DFT results

crystal & symmetry & case & measured & theory & result \\
\hline
Rb$_{2}$Ca$_{2}$AsSb & P4mm, tetragonal & - & - & LDA & frequency of the lowest Γ-point optical mode (negative values denote imaginary frequencies) 43.01 cm⁻¹ \\
RuNiSi & F$\bar{4}$3m, cubic & - & - & PBE & frequency of the lowest Γ-point optical mode (negative values denote imaginary frequencies) 209.3 cm⁻¹ \\
Sc5InN6 & P2/m & - & - & PET-MAD-S 1.6 (machine-learned potential) & frequency of the lowest Γ-point optical mode (negative values denote imaginary frequencies) 136.0 cm⁻¹ \\
SnSi$_{3}$O$_{8}$ & C2/m, monoclinic & - & - & r2SCAN & frequency of the lowest Γ-point optical mode (negative values denote imaginary frequencies) 181.6 cm⁻¹; average ε$_{∞}$ 3.497; n$_{∞}$ (orientational average) 1.870 \\
WMoS$_{4}$ & - & 2D slab, +1.5% uniaxial strain in its plane, at right angles to a shortest lattice vector & - & PBEsol & frequency of the lowest Γ-point optical mode (negative values denote imaginary frequencies) 141.6 cm⁻¹ \\
AgCoAl & I4mm & - & - & PBEsol & frequency of the lowest Γ-point optical mode (negative values denote imaginary frequencies) 139.0 cm⁻¹ \\
Ca3BiPO7 & I4mm & - & - & MACE-MPA-0 (machine-learned potential) & frequency of the lowest Γ-point optical mode (negative values denote imaginary frequencies) -326.5 cm⁻¹ \\
magnesite (MgCO3) & R-3c & - & refractive index 1.65 (magnesite, at 589 nm, mean of the principal indices), size of the birefringence 0.2 (magnesite, at 589 nm) & PBE & frequency of the lowest Γ-point optical mode (negative values denote imaginary frequencies) 202.8 cm⁻¹; average ε$_{∞}$ 2.740; n$_{∞}$ (orientational average) 1.655; birefringence (n$_{e}$ − n$_{o}$) -0.194 \\
Ge$_{5}$Si$_{9}$ & R3m, rhombohedral & - & - & PBEsol & frequency of the lowest Γ-point optical mode (negative values denote imaginary frequencies) 46.06 cm⁻¹ \\
In$_{2}$CTe & R3m, rhombohedral & -1% biaxial strain in the (0001) plane & - & MACE-MPA-0 (machine-learned potential) & frequency of the lowest Γ-point optical mode (negative values denote imaginary frequencies) 46.98 cm⁻¹ \\
LiIn3 & Pm-3m & - & - & PBEsol+D3(BJ) & frequency of the lowest Γ-point optical mode (negative values denote imaginary frequencies) 70.81 cm⁻¹ \\
wurtzite AlAs & - & +3% biaxial strain in the (0001) plane, other dimensions held & - & CHGNet 0.3.0 (machine-learned potential) & frequency of the lowest Γ-point optical mode (negative values denote imaginary frequencies) 32.17 cm⁻¹ \\